Simulation summary

| Formula | Symmetry | Theory | Result |
|---|---|---|---|
| BiBa8Sb3I4 | R-3m | r2SCAN+rVV10 | abs(C_Q) for Sb 67.8 MHz; maximum antimony nuclear quadrupole resonance (NQR) frequency 20.3 MHz |
| MgInSi | P21/m | DFT-r2SCAN | abs(C_Q) for In 280 MHz; maximum indium nuclear quadrupole resonance (NQR) frequency 46.2 MHz; electric field gradient (EFG) V_zz at silicon nuclei -1.52 ×10²¹ V/m²; asymmetry parameter of the electric field gradient at Si 0.17 |
| PdCo2 | I4/mmm | DFT-r2SCAN | abs(C_Q) for Pd 47.2 MHz; maximum palladium nuclear quadrupole resonance (NQR) frequency 14.1 MHz |
| MnAgCsCl6 | P312 | r2SCAN+U+rVV10 | abs(C_Q) for Cl 27.7 MHz; maximum chlorine nuclear quadrupole resonance (NQR) frequency 15.0 MHz |
| ordered Sr0.5Ca0.5Bi | P4/mmm | r2SCAN+rVV10 | abs(C_Q) for Ca 0.816 MHz; maximum calcium nuclear quadrupole resonance (NQR) frequency 0.175 MHz; electric field gradient (EFG) V_zz at bismuth nuclei -56.7 ×10²¹ V/m²; asymmetry parameter of the electric field gradient at Bi 0.28; abs(C_Q) for Bi 579 MHz; maximum bismuth nuclear quadrupole resonance (NQR) frequency 95.9 MHz |
| C12H24Br2CaN6O7 | C2 | r2SCAN+rVV10 | abs(C_Q) for Br 37.2 MHz; maximum bromine nuclear quadrupole resonance (NQR) frequency 20.7 MHz |
| HfPdGa2 | Pnma | DFT-r2SCAN | abs(C_Q) for Pd 37.8 MHz; maximum palladium nuclear quadrupole resonance (NQR) frequency 10.5 MHz |
| MgTiPt14 | P4/mmm | DFT-r2SCAN | abs(C_Q) for Ti 9.58 MHz; maximum titanium nuclear quadrupole resonance (NQR) frequency 2.05 MHz |
| In2Au10Sr | Fmmm | DFT-r2SCAN | abs(C_Q) for In 63.0 MHz; maximum indium nuclear quadrupole resonance (NQR) frequency 9.64 MHz |
| Ti4HfN4 | I4/m | DFT-r2SCAN | abs(C_Q) for Ti 5.92 MHz; maximum titanium nuclear quadrupole resonance (NQR) frequency 1.22 MHz; electric field gradient (EFG) V_zz at nitrogen nuclei 0.37 ×10²¹ V/m²; asymmetry parameter of the electric field gradient at N 0.23; abs(C_Q) for N 0.184 MHz; maximum nitrogen nuclear quadrupole resonance (NQR) frequency 0.148 MHz |
| Ni4LaAs3 | P4/mmm | DFT-r2SCAN | abs(C_Q) for Ni 6.19 MHz; maximum nickel nuclear quadrupole resonance (NQR) frequency 3.12 MHz |
| VAuRb2Se4 | Fddd | r2SCAN+rVV10 | abs(C_Q) for V 1.13 MHz; maximum vanadium nuclear quadrupole resonance (NQR) frequency 0.226 MHz; electric field gradient (EFG) V_zz at selenium nuclei 15.3 ×10²¹ V/m²; asymmetry parameter of the electric field gradient at Se 0.81 |